Computed values

PdRb2SSe [Cmc21, No. 36], (100) surface plane, 3.7 Å film | HISS | calculated smallest direct gap: 1.848 eV
Pt2Se6Sn [P-31m, No. 162], two-dimensional (2D) nanosheet, 1 layer | HSE06+D3 | calculated smallest direct gap: 2.498 eV | hole mass (harmonic mean over directions): 0.514 m_e
SiSn [P-3m1, No. 164] | DFT (r2SCAN) | calculated smallest direct gap: 0.480 eV
antifluorite CMg2, (110) surface plane, 11.5 Å film | hybrid DFT (HSE06) | calculated smallest direct gap: 1.184 eV
Al5Ga2N7 [C2/m, No. 12], (100) surface plane, 9.1 Å film | hybrid DFT (HSE06) (remark: doubtful: the cells may differ in a second way, such as a distortion that only some of them made, so their differences needn't come from the stated change) | calculated smallest direct gap: 3.370 eV
PtS8Sn3 [P2/m, No. 10] | HSE06+D3 | calculated smallest direct gap: 2.535 eV
CaF12Sb2 [C2, No. 5] | HSE06+D3(BJ) | calculated smallest direct gap: 7.345 eV
Pb3SSeTe [P21/m, No. 11] | hybrid DFT (HSE06) | calculated smallest direct gap: 1.476 eV
Br5Fr4Rb [Immm, No. 71], (100) surface plane, 10.2 Å film | DFT (r2SCAN) | calculated smallest direct gap: 4.181 eV
Ca2GaGeAs [P21/m], (010) surface, 8.3 Å film | HSE12 | calculated smallest direct gap: 0.474 eV
Ag2CdSSe3Si [Cm, No. 8], (010) surface plane, 12.2 Å film | HISS | calculated smallest direct gap: 2.362 eV
BrCl2RbSr [P4/mbm, No. 127] | hybrid DFT (HSE06) | calculated smallest direct gap: 5.989 eV
In2Te5 [C2/m, No. 12], two-dimensional (2D) nanosheet, 3 layers | HSE06+D3 | calculated smallest direct gap: 1.817 eV
BaMgS2 [Pmmn], (001) surface, 9.4 Å film | hybrid DFT (HSE06) | calculated smallest direct gap: 3.229 eV
Pb3S4Sn [C2/m, No. 12], (010) surface plane, 4.1 Å film | DFT (r2SCAN) | calculated smallest direct gap: 1.976 eV
LiC2HO2 [P-1, No. 2], (010) surface plane, 9.4 Å film | HSE12 | calculated smallest direct gap: 5.227 eV
Bi2O2Se3Sr2 [C2/m, No. 12] | hybrid DFT (HSE06) | calculated smallest direct gap: 1.751 eV
NaO [Cmce, No. 64], (110) surface plane, 10.7 Å film | N12-SX | calculated smallest direct gap: 3.107 eV
As2B5PSb2 [Imm2, No. 44] | MS-PBEl | calculated smallest direct gap: 0.640 eV
Br4NbOTl [C2, No. 5] | DFT (LDA) | calculated smallest direct gap: 1.283 eV
BaSe2Zn [P42/m, No. 84] | hybrid DFT (HSE06) | calculated smallest direct gap: 2.985 eV
Ag3Te [I4/mmm, No. 139], (100) surface plane, 4.3 Å film | DFT (r2SCAN) | calculated smallest direct gap: 0.353 eV
ZrTeS4 [C2/m], sheet, 1 layer | HSE06+D3 | calculated smallest direct gap: 1.798 eV
CdHg2Te3 [I-4m2, No. 119] | hybrid DFT (HSE06) | calculated smallest direct gap: 0.363 eV
CaO2 [Immm], (001) surface, 13.7 Å film | hybrid DFT (HSE06) | calculated smallest direct gap: 4.113 eV
AcOPZn [P4/nmm, No. 129], (100) surface plane, 10.2 Å film | mBEEF | calculated smallest direct gap: 1.504 eV
S2Sn [I-42d, No. 122], (110) surface plane, 6.1 Å film | MS0 | calculated smallest direct gap: 1.549 eV [experiment: bulk S2Sn (CdI2 type (C6), P-3m1): smallest direct gap 2.88 eV (direct transition, optical absorption)]
Na3Sr3Sb2Bi [P-62m], (10-10) surface, 21.3 Å film | HSEsol+SOC | calculated smallest direct gap: 0.630 eV
AlN6Sc4Y [C2/m, No. 12] | DFT-PBEsol (remark: doubtful: the gap is so narrow that the bands may be crossed or inverted) | calculated smallest direct gap: 0.155 eV
Fr2PtH2 [I4/mmm], (100) surface, 4.4 Å film | HISS | calculated smallest direct gap: 2.453 eV
Br2IK [R-3m, No. 166], (11-20) surface plane, 7.9 Å film | PBEsol+D3(BJ) | calculated smallest direct gap: 1.703 eV
K2MgH4 [I4/mmm], (001) surface, 6.7 Å film | DFT-PBEsol | calculated smallest direct gap: 2.981 eV